First-principles data

According to PBEsol, Si GB diffusion, Σ5 (001) twist boundary in fcc Ir (remark: the same calculation in r2SCAN missed its lab check) has a segregation energy from its most stable site in bulk Ir (negative if bound) of -0.77 eV.